Calculated properties

* gaseous Ta(NEt2)2, name: bis(diethylamido)tantalum: PBE0-D3(BJ)//ωB97X-D3(BJ) quartet-state electronic energy with respect to the doublet state 0.07 eV
* gaseous IrF2Cl⁻, doublet, anion of: chlorodifluoroiridium: PBE0-D3(BJ)//ωB97X-D3(BJ) (remark: a ground state's spin is unsure) quartet-state electronic energy with respect to the doublet state 0.00 eV
* gaseous MoMe(CO)2, name: dicarbonyl(methyl)molybdenum: B2GP-PLYP-D3(BJ)//ωB97X-D3(BJ) quartet-state electronic energy with respect to the doublet state 0.67 eV
* gaseous RhBr⁻, doublet, anion of: rhodium monobromide: PBE0-D3(BJ)//ωB97X-D3(BJ) quartet-state electronic energy with respect to the doublet state 0.06 eV
* gaseous Mo(O)MeCl⁻, doublet, anion of: chloro(methyl)oxomolybdenum: r²SCAN-D4//ωB97X-D3(BJ) quartet-state electronic energy with respect to the doublet state 0.08 eV
* gaseous MoOBr2⁻, doublet, anion of: dibromooxomolybdenum: B2GP-PLYP-D3(BJ)//ωB97X-D3(BJ) quartet-state electronic energy with respect to the doublet state 0.31 eV
* gaseous RhF2(OH)⁺, doublet, cation of: difluoro(hydroxo)rhodium: B2GP-PLYP-D3(BJ)//ωB97X-D3(BJ) (remark: a ground state's spin is unsure) quartet-state electronic energy with respect to the doublet state 0.66 eV
* gaseous MnCl(CO)3⁻, doublet, anion of: tricarbonylchloromanganese: B2GP-PLYP-D3(BJ)//ωB97X-D3(BJ) (remark: spin-contaminated) quartet-state electronic energy with respect to the doublet state 1.07 eV
* gaseous RhCl(CO)⁺, doublet, cation of: carbonylchlororhodium: PBE0-D3(BJ)//ωB97X-D3(BJ) quartet-state electronic energy with respect to the doublet state 0.31 eV
* gaseous RuCl2Br2⁺, doublet, cation of: dibromodichlororuthenium: B2GP-PLYP-D3(BJ)//ωB97X-D3(BJ) quartet-state electronic energy with respect to the doublet state 0.40 eV
* gaseous WF2Cl2⁻, doublet, anion of: dichlorodifluorotungsten: r²SCAN-D4//ωB97X-D3(BJ) quartet-state electronic energy with respect to the doublet state 0.09 eV
* gaseous Sb(SiMe3)⁺, doublet, rearranged, cation of: (trimethylsilyl)antimony: ωB97M-V//ωB97X-D3(BJ) quartet-state electronic energy with respect to the doublet state 0.27 eV
* gaseous Ru(NH2)2⁺, doublet, cation of: diamidoruthenium: PBE0-D3(BJ)//ωB97X-D3(BJ) quartet-state electronic energy with respect to the doublet state 0.13 eV
* gaseous RuCl2(NH2), name: amidodichlororuthenium: B2GP-PLYP-D3(BJ)//ωB97X-D3(BJ) quartet-state electronic energy with respect to the doublet state 0.18 eV
* gaseous Mo(C6H6)(CO)⁺, doublet, cation of: (benzene)(carbonyl)molybdenum: ωB97M-V//ωB97X-D3(BJ) quartet-state electronic energy with respect to the doublet state 0.50 eV
* gaseous Ti(OtBu), name: (tert-butoxo)titanium: PBE0-D3(BJ)//ωB97X-D3(BJ) (remark: a ground state's spin is unsure) quartet-state electronic energy with respect to the doublet state -0.17 eV